Q: What does r²SCAN give for Hg on Hf's site in monoclinic HfO2 (P21/c) (net spin 0 μB at charge 0 and 1 μB at charge -1) (remark: a lower electronic state was found; the host also self-traps holes; such energies were too low in their lab check)?
A: The E_abs for hole photoemission to the valence band from q = 0 (vertical) is 4.31 eV.

Task: estimate the HSE result for a Si monovacancy (V_{Si}) in quartz (silica) (P3_221, trigonal) (net spin 0 μB at charge 0 and 1 μB at charge -1, in a metastable form at charge -1) (remark: a lower electronic state was found; one charge is never the lowest (negative U); such energies were too low in their lab check).
Answer: vertical absorption energy for exciting an electron from the defect at charge -1 to the conduction band 7.06 eV and vertical emission energy for radiative hole capture at charge state -1 0.76 eV